Simulation summary

Within rVV10, Mn2PBr [P3m1] is found to have a formation energy of -0.18 eV per atom. Pb4SnSeTe4 [Imm2] (uniaxial [001] strain of -1.2%) was studied in PBE, where its mean electron effective mass equals 0.15 electron masses. Within PBE+D3(BJ), NbSnS4 [P2/m] (1 GPa) is found to have a density of states within about 0.2 eV of the Fermi level of 0.435 states/eV per atom. Ir4PtNi2Al [R-3m] was studied in PET-OMat-S (machine-learned potential) (remark: without LO-TO splitting), where its highest zone-center phonon frequency equals 408 cm⁻¹. Within PBEsol, a 2D form of thallium gallium selenide is found to have a lattice constant a of 3.902 Å, a mean distance to the nearest neighbour of 2.575 Å and a height between the outermost atoms of 5.147 Å. Li2NaGa2 [I4/mmm] was studied in PBEsol, where its density of states within about 0.2 eV of the Fermi level equals 0.395 states/eV per atom. 4H-zinc(II) sulfide [P63mc] (input structure: variant 2 in space group P63mc) was studied in PBEsol, where its formation energy equals -0.81 eV per atom. Experiment gives ZnS (zinc blende, F-43m) a formation enthalpy of -203 kJ/mol, or -1.05 eV/atom (298 K). SnGeSi12 [R3m] was studied in PBEsol, where its lattice constant a equals 3.902 Å, its lattice constant c equals 67.18 Å, its density equals 2.971 g/cm³ and its mean distance to the nearest neighbour equals 2.368 Å.